Simulation summary

Calculations on BaCuTe2 [P4/nmm, #129] with r2SCAN+rVV10 (remark: metallic, and in good metals electrons carry most of the heat) yield a bulk-to-shear modulus ratio of 2.61, a speed of sound (longitudinal) of 3.16 km/s, a shear-wave speed cs of 1.59 km/s, a mean acoustic wave velocity of 1.78 km/s, a Debye temperature TD of 170 K and a minimum lattice thermal conductivity κ_min of 0.36 W/(m K). With r2SCAN, we obtain for BaNi3Zn2 [P6/mmm, #191] an average Bader charge of Ba of 1.13 e, an average Bader charge of Ni of -0.37 e and an average Bader charge of Zn of -0.01 e. With r2SCAN+rVV10, we obtain for GdHBrF [R-3m, #166] a largest magnetic moment from the spin density integrated over an atomic sphere of 6.85 μ_B. With r2SCAN, we obtain for MnNiRhGa [F-43m] a volume per atom of 13 Å³ per atom.